Calculated properties

1. SiO2(101) surface (α-cristobalite) bearing 4.9 OH/nm² as single silanols, reaction O-SiHCl2* + H2O + H2O → O-SiHCl(OH)* + HCl + H2O (co-reactant's ligand exchange; following O-H* + SiHCl3 → O-SiHCl2* + HCl; the grafted Si is bonded to one O of the surface), A = 1.63 nm² per surface cell: transition-state theory on RPBE//r2SCAN+rVV10 (remark: r2SCAN+rVV10 missed its lab check on barriers; a higher saddle may lie on the way; the products lie above the transition state) log₁₀ of the first-order rate constant for reaction from the adsorbed state, in s⁻¹, at 100 °C 2.6, log₁₀ of the first-order rate constant for reaction from the adsorbed state, in s⁻¹, at 200 °C 4.5, log₁₀ of the first-order rate constant for reaction from the adsorbed state, in s⁻¹, at 300 °C 5.8, log₁₀ of the first-order rate constant for reaction from the adsorbed state, in s⁻¹, at 400 °C 6.6
2. reaction 1/2 [RuF5]2(g) + 5/4 CH3OH(g) → Ru(s) + 5/4 CO(g) + 5 HF(g): ωB97M-V with measured sublimation enthalpies (remark: this method missed its lab check) heat of reaction at 298 K (ΔH) -3.54 eV
3. parallel bilayer of CdI2-type ZnCl2 on H-MoTe2 in AbA CaB stacking, stacking listed bottom to top, anions in uppercase, layers strained to a common in-plane lattice constant: HSE06-D3(BJ) on r2SCAN+rVV10 geometries (remark: not checked against measurements) Δφ (electrostatic potential in vacuum, above minus below) 133.5 mV
4. CH3NH2 adspecies on the Al termination of Al3Ti(110): detailed balance with unit sticking on rev-vdW-DF2 (remark: this method missed its lab check on binding energies) log₁₀ of the desorption rate coefficient in s⁻¹ at 200 °C 6.3, log₁₀ of the desorption rate coefficient in s⁻¹ at 300 °C 8.0, log₁₀ of the desorption rate coefficient in s⁻¹ at 400 °C 9.2
5. gaseous Zr(OiPr), name: isopropoxozirconium: binary-encounter-Bethe (BEB) theory on Hartree-Fock orbitals with an ωB97M-V threshold (remark: not checked against measurements; Hartree-Fock's electronic state may differ from DFT's) total electron-impact ionization cross section at 50 eV 14.6 Å², total electron-impact ionization cross section at 70 eV 15.0 Å², total electron-impact ionization cross section at 100 eV 14.4 Å², total electron-impact ionization cross section at 200 eV 11.2 Å², total electron-impact ionization cross section at 500 eV 6.55 Å², total electron-impact ionization cross section at 1000 eV 3.97 Å²
6. the Σ3 (112)[1-10] symmetric tilt grain boundary in fcc Al: r2SCAN + Landauer transport (remark: this method missed its lab check) RA product 0.341 fΩ m², average reflection probability R 32.6 %, specific Landauer conductance (per unit area) 0.9562 ×10¹⁵ S/m²
7. InGaZnO4 with an amorphous structure, O atom (bonded to 3 Ga and 1 Zn; 3.23 Å from the defect) at interstitial H (charge -1; as a hydroxyl; nearest metals Ga at 2.5 Å, Zn at 2.7 Å, In at 3.0 Å, In at 3.2 Å and Zn at 3.6 Å): HSE06 on r2SCAN geometries (remark: such values missed their lab check; a learned potential made the glass; metals trap two of the electrons, and in HSE06 such forms are almost never as stable as charge +1; includes a lasting rearrangement of the glass) C_Q(¹⁷O) 2.33 MHz
8. aqueous cleavage of the Ge-Si bond of Ge(OSiH3)2(SiH3)-SiH3 (a cluster model of SiGe under its native oxide) by F⁻, 3 additional explicit water molecules, 1 M etchant, associative pathway, not the lowest path found: LC-ωPBE-D3(BJ)/SMD//B3LYP-D4 (remark: this method missed its lab check; rough, as a constrained structure stands in for a saddle; ωB97M-V's barriers for Ge and SiGe are far above those from measured etch rates) Gibbs free energy barrier at 25 °C (largest rise from the reactants or any preceding minimum) 154.1 kJ/mol
9. clean (100) surface of TiN, reaction MoO2Br2 → MoO2Br2* (between the inhibitors) at a full inhibitor layer of aniline (bound by aniline → C6H6N* + ½ H2; 4.5 per nm²), at a gas pressure of 10 Pa, in a 1.78 nm² simulation cell: transition-state theory on rev-vdW-DF2//r2SCAN+rVV10 (remark: not checked against measurements; from a constrained structure, not a true saddle; its electronic state is in doubt; the top may be a constrained point on the way into the layer; with estimated vibrations) Arrhenius activation energy of the surface reaction starting from the adsorbed state at 400 °C 1.05 eV, log10 of the forward rate constant from the adsorbed state (s⁻¹) at 400 °C 4.3
10. monoclinic HfO2 (space group P21/c), interstitial H next to interstitial H, net spin 1 μB at charge -1 and 0 μB at charge -2, in a metastable form at charge -2: HSE (remark: one charge is never the lowest (negative U); the pair isn't bound at some charges; one vibration describes it poorly; such barriers missed their lab check, and real ones can be far lower) classical electron capture barrier at charge -1 from the configuration coordinate diagram 0.06 eV, Marcus barrier for conduction-band electron capture by the -1 charge state 0.02 eV
11. gaseous TaCp(CO)4, 10 Pa in 100 Pa of N2: unimolecular rate theory on CCSD(T)//PBE0-D3(BJ) (remark: the same calculation in ωB97M-V missed its lab check on main-group rates; the fastest channel needs a change of spin, so may be far slower; a ground state's spin is unsure) upper bound on the total one-step unimolecular decomposition rate constant, as log10(k/s⁻¹), at 100 °C -9.3, upper bound on the total one-step unimolecular decomposition rate constant, as log10(k/s⁻¹), at 200 °C -3.4, upper bound on the total one-step unimolecular decomposition rate constant, as log10(k/s⁻¹), at 300 °C 0.4, upper bound on the total one-step unimolecular decomposition rate constant, as log10(k/s⁻¹), at 400 °C 3.1, temperature at which the maximum estimate of the total one-step unimolecular dissociation rate reaches 0.01 s⁻¹ 230 °C
12. an extra C atom in amorphous Ru50Ta50, in one cell, at the highest saddle of the easiest endless path, with nearby atoms Ru 1.92, Ru 2.05, Ta 2.07, Ta 2.16 Å away, without zero-point energy: PBEsol on rescaled r2SCAN geometries (remark: not checked against measurements; for H in metallic glasses such barriers are mostly above the measured ones; a learned potential made the glass) activation energy of permeation (per atom, from diamond) 1.16 eV, energy barrier to diffusion E_diff 2.07 eV
13. a-Si3N4 with an areal density of 4.3 per nm² for NH2 and 4.3 per nm² for NH, reaction N-H* + TaCl5 → N-TaCl4* + HCl, A = 1.16 nm² per cell: HSE06-D3(BJ)//r2SCAN+rVV10 (remark: not checked against measurements; its edge-sharing tetrahedra may be unusually reactive; one patch of a glass that a learned potential made; the adsorbed by-product has given its proton to another atom; the slab has a lower form) ΔEr for forming the adsorbed products from the non-interacting reactants -1.81 eV, desorption energy of the gaseous by-product 0.75 eV
14. O-site N in amorphous In-Ga mixed oxide ([In]:[Ga] = 2:1), threefold O site in the pristine host, with Ga at 1.90 Å and In at 2.03 and 2.18 Å: HISS (remark: a learned potential made the glass; not checked against measurements, and a related check on crystals missed; a single hole may be bound too weakly; one site in one model) U_eff 0.51 eV
15. gaseous SiMe3(NHSiMe3), name: hexamethyldisilazane (HMDS): ωB97M-V//ωB97X-D3(BJ) (remark: not checked against measurements) vertical ionization potential 8.75 eV, adiabatic IE 8.27 eV
16. the gas-phase dissociative electron attachment e⁻ + CH3CO → CH2=C=O + H⁻, parent molecule: acetyl radical: PBE0-D3(BJ)//ωB97X-D3(BJ) (remark: not checked against measurements) thermodynamic energy threshold E_thr at 0 K 1.20 eV
17. the gas-phase dissociation MnH(CO)⁺ → MnH + CO⁺: ωB97M-V//ωB97X-D3(BJ) (remark: not checked against measurements; unsure, as CCSD(T) disagrees; a ground state's spin is unsure) energy of dissociation at 0 K 8.19 eV
18. aq. reaction producing SiH(OH)(GeH3)(SiH3) + SiH4 from H2O + SiH(GeH3)(SiH3)2, undissociated species, c = 1 mol/L, pure H2O as implicit solvent only: ωB97M-V/C-PCM//B3LYP-D4 (remark: checked against only a few measurements) free-energy change ΔG from reactants to products at 25 °C -65.9 kJ/mol
19. platinum monogermanide (space group Pnma), slip along [100] on the (010) plane, glide-plane interlayer distance 1.86 Å, b the shortest and c the longest cell axis: r²SCAN (remark: not checked against measurements) unstable stacking fault energy γ_usf with relaxation only normal to the slip plane 1651 mJ/m², fraction of the full slip at which the generalized stacking fault energy peaks, relaxed only along the normal 0.38, τ_max (relaxed only along the normal) 12.41 GPa
20. Si0.5Ge0.5(100)(2×1) at 1 ML H coverage (one H on each dimer atom), reaction Ge-H* + Ge2H6 → Ge-GeH2(GeH3)* + H2, A = 1.22 nm² per cell: rev-vdW-DF2//r2SCAN+rVV10 (remark: r2SCAN+rVV10 missed its lab check on barriers; a lower path may exist; one random arrangement of the alloy) ΔE‡ (from the adsorbed state) 1.72 eV, ΔETS (vs. separated reactants) 1.38 eV
21. Sr–Zr pair (neutral atoms, isolated), projectile: Zr, target: Sr at rest, energy: lab frame, scattering: classical, potential: repulsive part, state: lowest found: scalar-relativistic r2SCAN (remark: not checked against measurements) elastic stopping cross section at 204 eV 512 eV Å², elastic stopping cross section at 612 eV 954 eV Å², elastic stopping cross section at 2041 eV 1670 eV Å², elastic stopping cross section at 6123 eV 2600 eV Å²
22. gaseous MnO2, name: manganese dioxide: B2GP-PLYP-D3(BJ)//ωB97X-D3(BJ) (remark: the double hybrid and the other functionals disagree; spin-contaminated; an electronic state is unsure) vertical ionization potential 11.50 eV
23. Ir(111)-(2×2) with 0.25 ML of O in fcc sites, C atom (in C4H12NSi; bonded to 3 H and Si; one of 2 alike) of reacted SiMe3(NMe2) (split into C4H12NSi (on Ir and O) and CH3 (on O)), adsorbed at an areal density of 0.98/nm²: r2SCAN ΔSCF on r2SCAN+rVV10 geometries (remark: not checked against measurements; other products may be lower) ΔBE_initial(C 1s) vs. C bonded to 3 H and Si in Me3SiNMe2(g), with Φ of the adsorbate-free surface added 1.97 eV
24. corundum (aluminum(III) oxide), Mo(Al) defect: r²SCAN Mo–O nearest-neighbour bond length for charge +3 1.83 Å, off-centre displacement of the Mo atom at charge +3 0.00 Å, Mo–O nearest-neighbour bond length for charge +2 1.83 Å, off-centre displacement of the Mo atom at charge +2 0.04 Å, Mo–O nearest-neighbour bond length for charge +1 1.96 Å, off-centre displacement of the Mo atom at charge +1 0.03 Å
25. Br-loss channel forming MoBr(CO)3⁻ in DEA to gaseous MoBr2(CO)3: ωB97M-V//ωB97X-D3(BJ) (remark: not checked against measurements; a ground state's spin is unsure) thermodynamic energy threshold E_thr at 0 K -0.78 eV
26. the gas-phase dissociation C2H5Br → CH3CHBr + H, parent molecule: bromoethane: ωB97M-V//ωB97X-D3(BJ) (remark: not checked against measurements) BDE at 0 K 4.16 eV
27. amorphous Ga-Zn oxide (Ga:Zn = 2:1), O atom (bonded to 3 Ga; 3.11 Å from the defect) at interstitial H (charge -1; as a hydroxyl; nearest metals Ga at 2.5 Å, Ga at 2.5 Å, Zn at 2.9 Å, Ga at 3.0 Å and Ga at 3.2 Å): HSE06 on r2SCAN geometries (remark: such values missed their lab check; a learned potential made the glass; metals trap two of the electrons, and in HSE06 such forms are almost never as stable as charge +1; includes a lasting rearrangement of the glass; the sign means little, as η is near 1) C_Q(¹⁷O) -6.16 MHz
28. amorphous gallium-zinc oxide (1:2 Ga:Zn), Zn atom (neighbours O at 1.93, 1.96 and 2.11 Å; H at 1.71 Å; nearest metal Zn at 2.84 Å; 1.71 Å from the defect) at an O vacancy holding one H (charge +1; as H on metal; the missing O was bonded to 4 Zn; nearest metals Zn at 1.8 Å, Zn at 2.0 Å, Zn at 2.5 Å, Zn at 3.0 Å and Ga at 3.0 Å): HSE06 ΔSCF on r2SCAN geometries (remark: not checked against measurements; a learned potential made the glass; without the cell's charged background, about 0.2 eV higher per unit of positive charge) ΔBE(Zn 2p) relative to the Zn mean in the defect-free film 0.15 eV
29. an O vacancy near the interface of amorphous HfO2 on monolayer WS2, 5.2 Å into the amorphous HfO2 from interface 1, at a site bonded to 4 Hf, Fermi level at the VBM of monolayer WS2, against O2 molecules: HSE06+D3(BJ) (remark: one site in one model; includes a wider rearrangement of the stack; not converged with the cell's size; a lower structure may be missing; not checked against measurements) defect formation energy in charge state +2 0.22 eV
30. a free-standing (010) film of 5 cation layers cut from monoclinic (P21/c) Hf0.5Zr0.5O2, Hf and Zr in alternate planes, bare: one-shot HSE06 on r2SCAN+rVV10 orbitals and geometries (remark: not checked against measurements; it may have no barrier to the lower form; only metastable; the k-mesh can miss a band edge) ionization energy (IE) on the side with the higher vacuum energy 8.54 eV, ionization energy of the surface with the lower vacuum level 8.36 eV, electron affinity referenced to the higher of the slab's two vacuum levels 3.59 eV, EEA on the low-vacuum-level side of the slab 3.41 eV, calculated band-gap energy (counting any surface states) 4.95 eV
31. gas-phase dissociative ionization e⁻ + Al(acac)2 → Al(acac) + acac⁺ (rearranged) + 2 e⁻, acac: acetylacetonato: r2SCAN-D4//ωB97X-D3(BJ) (remark: not checked against measurements) thermodynamic energy threshold E_thr at 0 K 13.55 eV
32. Rh2Si (space group Pnma), Si vacancy: r²SCAN (remark: not checked against measurements) a-axis migration volume 7.7 Å3, attempt frequency for hops along the a axis (Vineyard theory) 5.6 THz, magnitude of the imaginary frequency at the saddle point for migration along a 5.5 THz